Simulation summary

otherwise unpassivated Si(001)-(2×1), reaction Si2H5* → SiH2* + SiH3* (decomposition of an adsorbed fragment; the group's SiH3 moves to a surface Si atom that is three or more bonds from its site, and its Si atom bonds to a surface Si atom that is two bonds from its site) at the two atoms of one dimer (Si-Si2H5 and Si-H), A = 2.36 nm² per surface cell by transition-state theory on HSE06-D3(BJ)//r2SCAN+rVV10 (remark: r2SCAN+rVV10 missed its lab check on barriers; a state with two lone dangling bonds may have a lower, spin-polarized form; other bonds change too; the reference surface relaxed to a lower form) => log k (base 10, s⁻¹), 400 °C 1.6, log k (base 10, s⁻¹), 600 °C 4.1, log k (base 10, s⁻¹), 800 °C 5.7, log k (base 10, s⁻¹), 1000 °C 6.8
a-SiO$_{2}$ with 4.1 OH/nm², etch step (*O)2SiF(OH) + HCl(g) → (*O)2SiClF + H2O(g) (HCl replacing OH), initial Si site coordination: 1 F at 1.59 Å + 3 O at 1.59/1.61/1.63 Å, A$_{cell}$ = 1.45 nm² by transition-state theory on r2SCAN+rVV10 (remark: this method missed its lab check on barriers; one patch of a glass that a learned potential made; one site of one small amorphous model; the reference surface relaxed to a lower form; the surface is metastable, as it has a lower form) => log10 of the surface reaction rate constant in s⁻¹ at 25 °C, from the adsorbed state -3.9, log10 of the surface reaction rate constant in s⁻¹ at 250 °C, from the adsorbed state 2.9, log10 of the surface reaction rate constant in s⁻¹ at 600 °C, from the adsorbed state 6.5
otherwise unpassivated Ge(001)-(2×1), reaction GaCH3* → Ga* + CH3* (decomposition of an adsorbed fragment; the group's CH3 moves to a surface Ge atom that is two bonds from its site) bridging the two atoms of one dimer (Ge and Ge), A = 2.56 nm² per surface cell by transition-state theory on rev-vdW-DF2//r2SCAN+rVV10 (remark: r2SCAN+rVV10 missed its lab check on barriers; the surface rearranged as it relaxed) => log₁₀ of the first-order rate constant for crossing the barrier from the start of the path, in s⁻¹, at 300 °C 5.4, log₁₀ of the first-order rate constant for crossing the barrier from the start of the path, in s⁻¹, at 400 °C 6.5, log₁₀ of the first-order rate constant for crossing the barrier from the start of the path, in s⁻¹, at 500 °C 7.3
(0001)-oriented beta-Si$_{3}$N$_{4}$ with surface concentrations of 6.0 NH$_{2}$/nm2 and 6.0 NH/nm2, reaction Si-N-H* + WF6 → Si-N-WF5* + HF (next cycle's ligand exchange; following N-H* + SiCl4 → N-SiCl3* + HCl and then N-SiCl3* + NH3 → N-SiCl2(NH2)* + HCl and then N-SiCl2(NH2)* + NH3 → N-SiCl(NH2)2* + HCl and then N-SiCl(NH2)2* + NH3 → N-Si(NH2)3* + HCl; the grafted Si is bonded to one NH of the surface), in-plane supercell area of 1.50 nm² by transition-state theory on HSE06-D3(BJ)//r2SCAN+rVV10 (remark: r2SCAN+rVV10 missed its lab check on barriers) => base-10 logarithm of the forward reaction rate constant (s⁻¹) from the adsorbed complex at 300 °C 4.5, base-10 logarithm of the forward reaction rate constant (s⁻¹) from the adsorbed complex at 400 °C 5.8